Relaxed structures from a DFT study of Ni(tmeda)(CH3)Cl adsorbed on Al-terminated NiAl(100)

They can include metastable forms and reference structures, such as a clean host or a free molecule. Learned potentials proposed many of the starting structures, and made any amorphous part.

A slab (Al72C7ClH19N2Ni55), relaxed in rev-vdW-DF2 with the first 72 atoms held:
156
Lattice="12.2214 0 0 0 12.2214 0 0 0 27.5" pbc="T T F"
Al 2.037 0 6
Al 6.111 0 6
Al 10.184 0 6
Al 0 2.037 6
Al 4.074 2.037 6
Al 8.148 2.037 6
Al 2.037 4.074 6
Al 6.111 4.074 6
Al 10.184 4.074 6
Al 0 6.111 6
Al 4.074 6.111 6
Al 8.148 6.111 6
Al 2.037 8.148 6
Al 6.111 8.148 6
Al 10.184 8.148 6
Al 0 10.184 6
Al 4.074 10.184 6
Al 8.148 10.184 6
Ni 0 0 7.44
Ni 4.074 0 7.44
Ni 8.148 0 7.44
Ni 2.037 2.037 7.44
Ni 6.111 2.037 7.44
Ni 10.184 2.037 7.44
Ni 0 4.074 7.44
Ni 4.074 4.074 7.44
Ni 8.148 4.074 7.44
Ni 2.037 6.111 7.44
Ni 6.111 6.111 7.44
Ni 10.184 6.111 7.44
Ni 0 8.148 7.44
Ni 4.074 8.148 7.44
Ni 8.148 8.148 7.44
Ni 2.037 10.184 7.44
Ni 6.111 10.184 7.44
Ni 10.184 10.184 7.44
Al 2.037 0 8.881
Al 6.111 0 8.881
Al 10.184 0 8.881
Al 0 2.037 8.881
Al 4.074 2.037 8.881
Al 8.148 2.037 8.881
Al 2.037 4.074 8.881
Al 6.111 4.074 8.881
Al 10.184 4.074 8.881
Al 0 6.111 8.881
Al 4.074 6.111 8.881
Al 8.148 6.111 8.881
Al 2.037 8.148 8.881
Al 6.111 8.148 8.881
Al 10.184 8.148 8.881
Al 0 10.184 8.881
Al 4.074 10.184 8.881
Al 8.148 10.184 8.881
Ni 0 0 10.321
Ni 4.074 0 10.321
Ni 8.148 0 10.321
Ni 2.037 2.037 10.321
Ni 6.111 2.037 10.321
Ni 10.184 2.037 10.321
Ni 0 4.074 10.321
Ni 4.074 4.074 10.321
Ni 8.148 4.074 10.321
Ni 2.037 6.111 10.321
Ni 6.111 6.111 10.321
Ni 10.184 6.111 10.321
Ni 0 8.148 10.321
Ni 4.074 8.148 10.321
Ni 8.148 8.148 10.321
Ni 2.037 10.184 10.321
Ni 6.111 10.184 10.321
Ni 10.184 10.184 10.321
Al 2.044 4.08 11.749
Al 10.177 0 11.805
Al 4.079 2.038 11.756
Al 8.158 2.026 11.792
Al 12.206 2.025 11.777
Al 6.111 4.073 11.756
Al 10.183 4.064 11.796
Al 4.076 6.107 11.751
Al 8.163 6.12 11.784
Al 12.208 6.104 11.764
Al 2.041 8.162 11.77
Al 6.114 8.155 11.769
Al 10.181 8.154 11.802
Al 4.071 10.187 11.79
Al 8.153 10.193 11.788
Al 12.215 10.188 11.808
Al 2.02 12.208 11.777
Al 6.123 12.218 11.785
Ni 4.057 0.012 13.247
Ni 2.064 2.076 13.161
Ni 6.086 2.065 13.197
Ni 0.026 4.085 13.202
Ni 8.138 4.09 13.23
Ni 2.063 6.096 13.189
Ni 6.082 6.087 13.187
Ni 0.023 8.112 13.18
Ni 4.057 8.12 13.219
Ni 10.182 1.968 13.347
Ni 4.07 4.087 13.264
Ni 8.144 8.171 13.271
Ni 6.146 10.187 13.29
Ni 10.153 10.236 13.33
Ni 12.17 12.209 13.304
Ni 10.195 6.104 13.359
Ni 2.036 10.18 13.355
Ni 8.179 12.206 13.354
Al 6.092 0.05 14.605
Al 2.011 0.064 14.572
Al 4.062 2.047 14.627
Al 0.065 2.073 14.587
Al 8.093 2.063 14.622
Al 10.196 4.035 14.631
Al 2.035 4.075 14.633
Al 6.113 4.082 14.63
Al 0.062 6.102 14.623
Al 4.071 6.113 14.634
Al 8.102 6.123 14.625
Al 2.032 8.098 14.644
Al 6.084 8.096 14.587
Al 10.227 8.159 14.64
Al 4.111 10.17 14.625
Al 12.216 10.111 14.67
Al 8.132 10.159 14.695
Al 10.206 12.211 14.853
Ni 10.337 10.01 16.149
C 10.358 0.084 16.884
Cl 7.937 10.047 16.926
H 11.075 0.917 17.004
H 10.866 7.047 17.149
H 1.532 10.855 17.093
H 9.397 0.371 17.335
H 0.641 8.796 17.391
H 10.81 11.513 17.52
H 1.511 0.328 17.648
H 9.254 7.645 17.655
C 10.314 7.582 17.936
C 1.658 11.507 17.972
N 10.875 8.942 18.11
H 2.711 11.395 18.321
C 0.128 8.781 18.367
H 0.298 7.772 18.79
H 10.409 7.003 18.878
N 0.69 11.16 18.995
H 9.111 9.546 19.086
C 10.189 9.546 19.273
C 0.769 9.751 19.356
H 10.528 10.578 19.42
H 1.828 9.421 19.48
H 0.714 0.855 19.842
H 10.381 8.957 20.19
C 0.829 12.029 20.155
H 0.3 9.627 20.343
H 1.82 11.925 20.652
H 0.046 11.801 20.893

A slab (Al72C7ClH19N2Ni55), relaxed in rev-vdW-DF2 with the first 72 atoms held:
156
Lattice="12.2214 0 0 0 12.2214 0 0 0 27.5" pbc="T T F"
Al 2.037 0 6
Al 6.111 0 6
Al 10.184 0 6
Al 0 2.037 6
Al 4.074 2.037 6
Al 8.148 2.037 6
Al 2.037 4.074 6
Al 6.111 4.074 6
Al 10.184 4.074 6
Al 0 6.111 6
Al 4.074 6.111 6
Al 8.148 6.111 6
Al 2.037 8.148 6
Al 6.111 8.148 6
Al 10.184 8.148 6
Al 0 10.184 6
Al 4.074 10.184 6
Al 8.148 10.184 6
Ni 0 0 7.44
Ni 4.074 0 7.44
Ni 8.148 0 7.44
Ni 2.037 2.037 7.44
Ni 6.111 2.037 7.44
Ni 10.184 2.037 7.44
Ni 0 4.074 7.44
Ni 4.074 4.074 7.44
Ni 8.148 4.074 7.44
Ni 2.037 6.111 7.44
Ni 6.111 6.111 7.44
Ni 10.184 6.111 7.44
Ni 0 8.148 7.44
Ni 4.074 8.148 7.44
Ni 8.148 8.148 7.44
Ni 2.037 10.184 7.44
Ni 6.111 10.184 7.44
Ni 10.184 10.184 7.44
Al 2.037 0 8.881
Al 6.111 0 8.881
Al 10.184 0 8.881
Al 0 2.037 8.881
Al 4.074 2.037 8.881
Al 8.148 2.037 8.881
Al 2.037 4.074 8.881
Al 6.111 4.074 8.881
Al 10.184 4.074 8.881
Al 0 6.111 8.881
Al 4.074 6.111 8.881
Al 8.148 6.111 8.881
Al 2.037 8.148 8.881
Al 6.111 8.148 8.881
Al 10.184 8.148 8.881
Al 0 10.184 8.881
Al 4.074 10.184 8.881
Al 8.148 10.184 8.881
Ni 0 0 10.321
Ni 4.074 0 10.321
Ni 8.148 0 10.321
Ni 2.037 2.037 10.321
Ni 6.111 2.037 10.321
Ni 10.184 2.037 10.321
Ni 0 4.074 10.321
Ni 4.074 4.074 10.321
Ni 8.148 4.074 10.321
Ni 2.037 6.111 10.321
Ni 6.111 6.111 10.321
Ni 10.184 6.111 10.321
Ni 0 8.148 10.321
Ni 4.074 8.148 10.321
Ni 8.148 8.148 10.321
Ni 2.037 10.184 10.321
Ni 6.111 10.184 10.321
Ni 10.184 10.184 10.321
Al 4.082 6.088 11.748
Al 2.014 8.158 11.75
Al 6.113 0.013 11.765
Al 10.2 0.003 11.764
Al 4.067 2.021 11.794
Al 12.218 2.021 11.76
Al 8.15 2.051 11.764
Al 2.034 4.059 11.772
Al 6.096 4.104 11.788
Al 10.169 4.07 11.76
Al 8.133 6.135 11.796
Al 12.206 6.108 11.772
Al 10.168 8.139 11.794
Al 6.125 8.153 11.784
Al 0.034 10.171 11.788
Al 4.078 10.198 11.786
Al 8.159 10.186 11.763
Al 2.061 12.206 11.798
Ni 4.057 8.129 13.132
Ni 8.209 0.06 13.232
Ni 2.013 2.028 13.242
Ni 6.107 2.092 13.21
Ni 12.172 4.025 13.184
Ni 8.143 4.095 13.204
Ni 2.039 6.114 13.184
Ni 10.176 6.085 13.246
Ni 6.126 10.2 13.234
Ni 10.24 10.181 13.199
Ni 0.025 12.218 13.212
Ni 10.182 2.033 13.267
Ni 4.051 4.04 13.319
Ni 6.095 6.175 13.344
Ni 12.189 8.123 13.318
Ni 8.082 8.165 13.369
Ni 2.106 10.172 13.361
Ni 4.095 12.159 13.356
Al 6.176 0.059 14.538
Al 4.035 6.106 14.548
Al 2.037 8.107 14.549
Al 8.21 10.252 14.533
Al 12.218 2.022 14.638
Al 8.138 2.08 14.637
Al 1.964 4.076 14.615
Al 10.168 4.068 14.638
Al 0.002 6.037 14.617
Al 10.162 8.144 14.649
Al 0.009 10.196 14.648
Al 10.229 12.21 14.637
Al 2.027 0.013 14.671
Al 4.069 2.013 14.652
Al 6.125 4.089 14.657
Al 8.155 6.09 14.664
Al 6.033 8.207 14.744
Al 4.142 10.111 14.754
Cl 3.18 7.255 16.563
H 7.185 9.96 16.578
H 5.928 11.223 16.701
Ni 4.846 8.888 16.811
C 6.208 10.207 17.054
H 1.917 10.469 17.49
H 7.566 7.067 17.628
H 5.602 5.702 17.659
H 1.723 8.78 18.031
H 6.414 10.293 18.136
H 3.834 11.752 18.165
C 2.102 9.768 18.317
C 7.227 7.594 18.532
H 7.62 8.616 18.507
C 5.312 6.197 18.598
N 5.754 7.602 18.566
N 3.549 9.71 18.597
H 4.224 6.123 18.703
C 3.961 11.061 19.01
H 1.542 10.118 19.208
H 5.012 11.083 19.317
H 5.79 5.66 19.442
H 7.64 7.072 19.419
H 3.194 7.835 19.454
C 3.809 8.723 19.666
C 5.276 8.324 19.764
H 5.902 9.22 19.89
H 3.34 11.414 19.857
H 3.473 9.118 20.648
H 5.424 7.704 20.673

A slab (Al72C7ClH19N2Ni55), relaxed in rev-vdW-DF2 with the first 72 atoms held:
156
Lattice="12.2214 0 0 0 12.2214 0 0 0 27.5" pbc="T T F"
Al 2.037 0 6
Al 6.111 0 6
Al 10.184 0 6
Al 0 2.037 6
Al 4.074 2.037 6
Al 8.148 2.037 6
Al 2.037 4.074 6
Al 6.111 4.074 6
Al 10.184 4.074 6
Al 0 6.111 6
Al 4.074 6.111 6
Al 8.148 6.111 6
Al 2.037 8.148 6
Al 6.111 8.148 6
Al 10.184 8.148 6
Al 0 10.184 6
Al 4.074 10.184 6
Al 8.148 10.184 6
Ni 0 0 7.44
Ni 4.074 0 7.44
Ni 8.148 0 7.44
Ni 2.037 2.037 7.44
Ni 6.111 2.037 7.44
Ni 10.184 2.037 7.44
Ni 0 4.074 7.44
Ni 4.074 4.074 7.44
Ni 8.148 4.074 7.44
Ni 2.037 6.111 7.44
Ni 6.111 6.111 7.44
Ni 10.184 6.111 7.44
Ni 0 8.148 7.44
Ni 4.074 8.148 7.44
Ni 8.148 8.148 7.44
Ni 2.037 10.184 7.44
Ni 6.111 10.184 7.44
Ni 10.184 10.184 7.44
Al 2.037 0 8.881
Al 6.111 0 8.881
Al 10.184 0 8.881
Al 0 2.037 8.881
Al 4.074 2.037 8.881
Al 8.148 2.037 8.881
Al 2.037 4.074 8.881
Al 6.111 4.074 8.881
Al 10.184 4.074 8.881
Al 0 6.111 8.881
Al 4.074 6.111 8.881
Al 8.148 6.111 8.881
Al 2.037 8.148 8.881
Al 6.111 8.148 8.881
Al 10.184 8.148 8.881
Al 0 10.184 8.881
Al 4.074 10.184 8.881
Al 8.148 10.184 8.881
Ni 0 0 10.321
Ni 4.074 0 10.321
Ni 8.148 0 10.321
Ni 2.037 2.037 10.321
Ni 6.111 2.037 10.321
Ni 10.184 2.037 10.321
Ni 0 4.074 10.321
Ni 4.074 4.074 10.321
Ni 8.148 4.074 10.321
Ni 2.037 6.111 10.321
Ni 6.111 6.111 10.321
Ni 10.184 6.111 10.321
Ni 0 8.148 10.321
Ni 4.074 8.148 10.321
Ni 8.148 8.148 10.321
Ni 2.037 10.184 10.321
Ni 6.111 10.184 10.321
Ni 10.184 10.184 10.321
Al 6.111 0.002 11.757
Al 0.012 2.034 11.77
Al 4.058 2.047 11.781
Al 8.14 2.031 11.752
Al 2.034 4.079 11.803
Al 6.106 4.079 11.764
Al 10.18 4.088 11.765
Al 0.005 6.111 11.8
Al 4.072 6.123 11.786
Al 8.153 6.114 11.79
Al 2.05 8.145 11.8
Al 6.104 8.144 11.786
Al 10.199 8.132 11.788
Al 0.011 10.182 11.772
Al 4.067 10.178 11.787
Al 8.15 10.184 11.757
Al 2.037 12.215 11.793
Al 10.18 12.216 11.752
Ni 4.082 0.029 13.229
Ni 12.2 0.017 13.222
Ni 6.13 2.014 13.206
Ni 10.158 2.013 13.163
Ni 8.152 4.049 13.212
Ni 12.192 4.051 13.209
Ni 8.178 8.156 13.248
Ni 6.142 10.21 13.184
Ni 10.163 10.204 13.193
Ni 8.15 0.005 13.263
Ni 2.021 2.028 13.346
Ni 4.073 4.097 13.252
Ni 2.073 6.148 13.324
Ni 6.084 6.112 13.288
Ni 0.04 8.151 13.256
Ni 2.042 10.127 13.318
Ni 10.188 6.101 13.362
Ni 4.053 8.145 13.356
Al 6.108 0.001 14.629
Al 10.183 0.008 14.625
Al 8.155 2.035 14.629
Al 12.157 2.035 14.638
Al 4.102 2.061 14.63
Al 6.129 4.028 14.578
Al 10.169 4.005 14.612
Al 0.019 6.083 14.646
Al 8.116 6.101 14.634
Al 6.137 8.198 14.612
Al 10.223 8.188 14.642
Al 4.137 10.222 14.612
Al 8.154 10.186 14.627
Al 12.17 10.209 14.588
Al 2.031 12.18 14.633
Al 1.995 4.077 14.66
Al 4.093 6.091 14.681
Al 2.006 8.147 14.809
Ni 1.924 5.985 16.122
C 1.857 8.311 16.837
Cl 4.294 5.772 16.893
H 2.34 9.304 16.93
H 11.625 4.531 17.04
H 0.813 8.427 17.168
H 1.266 3.227 17.416
H 2.424 7.702 17.563
H 11.467 6.172 17.74
C 11.879 5.166 17.9
N 1.131 5.238 18.05
H 2.719 3.828 18.243
C 1.623 3.854 18.244
H 11.416 4.726 18.807
H 0.928 7.025 19.133
H 1.24 3.438 19.197
C 1.349 6.027 19.309
H 5.325 6.526 19.339
H 3.408 5.34 19.472
N 3.435 7.411 19.597
H 5.343 8.282 19.628
C 2.773 6.141 19.873
C 4.855 7.338 19.91
H 1.768 8.645 20.018
H 3.342 9.456 20.032
H 0.716 5.546 20.08
C 2.822 8.526 20.302
H 2.715 5.968 20.975
H 5.04 7.162 20.995
H 2.874 8.404 21.409

A slab (Al72C7ClH19N2Ni55), relaxed in rev-vdW-DF2 with the first 72 atoms held:
156
Lattice="12.2214 0 0 0 12.2214 0 0 0 27.5" pbc="T T F"
Al 2.037 0 6
Al 6.111 0 6
Al 10.184 0 6
Al 0 2.037 6
Al 4.074 2.037 6
Al 8.148 2.037 6
Al 2.037 4.074 6
Al 6.111 4.074 6
Al 10.184 4.074 6
Al 0 6.111 6
Al 4.074 6.111 6
Al 8.148 6.111 6
Al 2.037 8.148 6
Al 6.111 8.148 6
Al 10.184 8.148 6
Al 0 10.184 6
Al 4.074 10.184 6
Al 8.148 10.184 6
Ni 0 0 7.44
Ni 4.074 0 7.44
Ni 8.148 0 7.44
Ni 2.037 2.037 7.44
Ni 6.111 2.037 7.44
Ni 10.184 2.037 7.44
Ni 0 4.074 7.44
Ni 4.074 4.074 7.44
Ni 8.148 4.074 7.44
Ni 2.037 6.111 7.44
Ni 6.111 6.111 7.44
Ni 10.184 6.111 7.44
Ni 0 8.148 7.44
Ni 4.074 8.148 7.44
Ni 8.148 8.148 7.44
Ni 2.037 10.184 7.44
Ni 6.111 10.184 7.44
Ni 10.184 10.184 7.44
Al 2.037 0 8.881
Al 6.111 0 8.881
Al 10.184 0 8.881
Al 0 2.037 8.881
Al 4.074 2.037 8.881
Al 8.148 2.037 8.881
Al 2.037 4.074 8.881
Al 6.111 4.074 8.881
Al 10.184 4.074 8.881
Al 0 6.111 8.881
Al 4.074 6.111 8.881
Al 8.148 6.111 8.881
Al 2.037 8.148 8.881
Al 6.111 8.148 8.881
Al 10.184 8.148 8.881
Al 0 10.184 8.881
Al 4.074 10.184 8.881
Al 8.148 10.184 8.881
Ni 0 0 10.321
Ni 4.074 0 10.321
Ni 8.148 0 10.321
Ni 2.037 2.037 10.321
Ni 6.111 2.037 10.321
Ni 10.184 2.037 10.321
Ni 0 4.074 10.321
Ni 4.074 4.074 10.321
Ni 8.148 4.074 10.321
Ni 2.037 6.111 10.321
Ni 6.111 6.111 10.321
Ni 10.184 6.111 10.321
Ni 0 8.148 10.321
Ni 4.074 8.148 10.321
Ni 8.148 8.148 10.321
Ni 2.037 10.184 10.321
Ni 6.111 10.184 10.321
Ni 10.184 10.184 10.321
Al 6.134 8.137 11.749
Al 4.066 10.207 11.748
Al 6.113 0.014 11.772
Al 10.2 0.004 11.76
Al 12.219 2.023 11.764
Al 4.08 2.052 11.793
Al 8.151 2.052 11.76
Al 2.034 4.06 11.764
Al 6.087 4.088 11.797
Al 10.169 4.071 11.764
Al 4.069 6.097 11.785
Al 8.115 6.124 11.787
Al 12.21 6.11 11.763
Al 2.023 8.142 11.784
Al 10.202 8.156 11.794
Al 0.015 10.16 11.797
Al 8.163 10.188 11.772
Al 2.052 12.19 11.788
Ni 4.092 8.165 13.132
Ni 8.197 0.049 13.184
Ni 2.041 1.98 13.21
Ni 6.134 2.044 13.243
Ni 12.16 4.013 13.233
Ni 8.123 4.077 13.212
Ni 2.022 6.094 13.233
Ni 10.13 6.115 13.198
Ni 6.109 10.18 13.185
Ni 10.194 10.211 13.246
Ni 0.005 12.2 13.205
Ni 4.096 0.033 13.32
Ni 10.186 2.041 13.267
Ni 8.181 8.173 13.318
Ni 2.053 10.119 13.346
Ni 4.052 4.134 13.353
Ni 6.043 6.121 13.358
Ni 0.068 8.13 13.37
Al 1.972 4.013 14.537
Al 12.159 6.043 14.532
Al 6.113 8.185 14.548
Al 4.114 10.187 14.549
Al 10.201 0.006 14.638
Al 0.009 1.993 14.636
Al 8.15 2.051 14.638
Al 10.14 4.086 14.637
Al 8.139 6.099 14.646
Al 10.208 8.152 14.649
Al 8.145 10.258 14.617
Al 6.184 12.217 14.616
Al 4.079 2.06 14.652
Al 6.12 4.06 14.67
Al 2.118 8.086 14.745
Al 12.214 10.204 14.665
Al 2.023 12.206 14.658
Al 4.007 6.18 14.751
H 0.967 6.325 16.574
Cl 4.98 9.021 16.566
H 2.225 5.062 16.692
Ni 3.308 7.396 16.81
C 1.944 6.077 17.048
H 6.24 5.796 17.47
H 0.605 9.223 17.642
H 2.579 10.575 17.683
H 6.438 7.481 18.021
H 4.32 4.514 18.131
H 1.738 5.985 18.13
C 6.057 6.492 18.303
H 0.541 7.667 18.51
C 0.942 8.686 18.542
N 4.612 6.552 18.584
N 2.415 8.667 18.573
C 2.866 10.07 18.617
H 3.954 10.135 18.723
C 4.196 5.197 18.983
H 6.618 6.135 19.19
H 3.145 5.174 19.291
H 0.535 9.203 19.434
H 4.974 8.414 19.462
H 2.393 10.601 19.467
C 4.354 7.528 19.664
H 4.817 4.833 19.826
C 2.89 7.932 19.765
H 2.26 7.039 19.884
H 4.687 7.12 20.642
H 2.745 8.546 20.679

A slab (Al72C7ClH19N2Ni55), relaxed in rev-vdW-DF2 with the first 72 atoms held:
156
Lattice="12.2214 0 0 0 12.2214 0 0 0 27.5" pbc="T T F"
Al 2.037 0 6
Al 6.111 0 6
Al 10.184 0 6
Al 0 2.037 6
Al 4.074 2.037 6
Al 8.148 2.037 6
Al 2.037 4.074 6
Al 6.111 4.074 6
Al 10.184 4.074 6
Al 0 6.111 6
Al 4.074 6.111 6
Al 8.148 6.111 6
Al 2.037 8.148 6
Al 6.111 8.148 6
Al 10.184 8.148 6
Al 0 10.184 6
Al 4.074 10.184 6
Al 8.148 10.184 6
Ni 0 0 7.44
Ni 4.074 0 7.44
Ni 8.148 0 7.44
Ni 2.037 2.037 7.44
Ni 6.111 2.037 7.44
Ni 10.184 2.037 7.44
Ni 0 4.074 7.44
Ni 4.074 4.074 7.44
Ni 8.148 4.074 7.44
Ni 2.037 6.111 7.44
Ni 6.111 6.111 7.44
Ni 10.184 6.111 7.44
Ni 0 8.148 7.44
Ni 4.074 8.148 7.44
Ni 8.148 8.148 7.44
Ni 2.037 10.184 7.44
Ni 6.111 10.184 7.44
Ni 10.184 10.184 7.44
Al 2.037 0 8.881
Al 6.111 0 8.881
Al 10.184 0 8.881
Al 0 2.037 8.881
Al 4.074 2.037 8.881
Al 8.148 2.037 8.881
Al 2.037 4.074 8.881
Al 6.111 4.074 8.881
Al 10.184 4.074 8.881
Al 0 6.111 8.881
Al 4.074 6.111 8.881
Al 8.148 6.111 8.881
Al 2.037 8.148 8.881
Al 6.111 8.148 8.881
Al 10.184 8.148 8.881
Al 0 10.184 8.881
Al 4.074 10.184 8.881
Al 8.148 10.184 8.881
Ni 0 0 10.321
Ni 4.074 0 10.321
Ni 8.148 0 10.321
Ni 2.037 2.037 10.321
Ni 6.111 2.037 10.321
Ni 10.184 2.037 10.321
Ni 0 4.074 10.321
Ni 4.074 4.074 10.321
Ni 8.148 4.074 10.321
Ni 2.037 6.111 10.321
Ni 6.111 6.111 10.321
Ni 10.184 6.111 10.321
Ni 0 8.148 10.321
Ni 4.074 8.148 10.321
Ni 8.148 8.148 10.321
Ni 2.037 10.184 10.321
Ni 6.111 10.184 10.321
Ni 10.184 10.184 10.321
Al 2.044 4.08 11.749
Al 10.176 0 11.804
Al 4.078 2.037 11.756
Al 8.158 2.027 11.791
Al 12.206 2.026 11.777
Al 6.111 4.073 11.756
Al 10.183 4.065 11.795
Al 4.076 6.106 11.75
Al 8.163 6.12 11.784
Al 12.209 6.105 11.764
Al 2.041 8.163 11.77
Al 6.114 8.155 11.769
Al 10.181 8.155 11.802
Al 4.072 10.187 11.79
Al 8.154 10.193 11.788
Al 12.216 10.188 11.808
Al 2.021 12.208 11.776
Al 6.122 12.218 11.785
Ni 2.064 2.078 13.163
Ni 6.086 2.064 13.195
Ni 0.027 4.088 13.202
Ni 8.138 4.091 13.231
Ni 2.064 6.097 13.188
Ni 6.082 6.086 13.19
Ni 0.024 8.114 13.18
Ni 4.057 8.117 13.217
Ni 4.056 0.011 13.253
Ni 10.18 1.971 13.343
Ni 4.07 4.087 13.261
Ni 8.146 8.172 13.271
Ni 6.148 10.187 13.289
Ni 10.154 10.237 13.332
Ni 12.168 12.211 13.303
Ni 10.197 6.106 13.36
Ni 2.037 10.18 13.355
Ni 8.177 12.207 13.353
Al 2.008 0.065 14.567
Al 6.092 0.05 14.606
Al 4.064 2.049 14.627
Al 0.062 2.075 14.586
Al 8.092 2.064 14.621
Al 10.196 4.036 14.631
Al 2.036 4.075 14.634
Al 6.113 4.081 14.629
Al 0.063 6.104 14.624
Al 4.07 6.112 14.634
Al 8.104 6.125 14.626
Al 2.033 8.099 14.645
Al 6.085 8.097 14.586
Al 10.228 8.161 14.643
Al 4.113 10.166 14.624
Al 12.218 10.114 14.673
Al 8.133 10.16 14.695
Al 10.204 12.215 14.85
Ni 10.342 10.017 16.15
C 10.345 0.099 16.88
Cl 7.943 10.041 16.926
H 11.037 0.954 16.996
H 1.672 10.833 17.094
H 10.923 7.073 17.171
H 9.377 0.359 17.333
H 0.668 8.818 17.419
H 1.586 0.337 17.539
H 10.827 11.543 17.512
H 9.299 7.65 17.663
C 1.731 11.54 17.936
C 10.357 7.605 17.951
N 10.897 8.975 18.119
C 0.149 8.834 18.392
H 2.762 11.476 18.357
H 10.455 7.034 18.897
H 0.322 7.842 18.854
N 0.707 11.237 18.917
H 9.118 9.55 19.086
C 10.196 9.578 19.273
C 0.774 9.846 19.348
H 10.508 10.62 19.405
H 1.83 9.52 19.507
H 0.665 0.973 19.663
C 0.775 12.166 20.036
H 10.403 9.007 20.198
H 0.287 9.768 20.331
H 1.739 12.101 20.59
H 12.178 11.967 20.743
